DFT results

amorphous HfO2 with 6.7 OH per nm², recoil ejection of Hf from the surface, kick along the outward normal to the Hf atom, which has 7 Hf-O bonds to the surface and lies 4.27 Å below the highest atom, 1.19 nm² cell at 0 K by DFT (r2SCAN) (remark: a learned potential made the glass) → mean length of its Hf-O bonds to the surface before the kick 2.16 angstrom, pre-recoil Bader charge Q$_{B}$ of the Hf that receives the kick 2.63 e, mean Bader charge ⟨q_O⟩ of its bonding partners before the recoil -1.32 e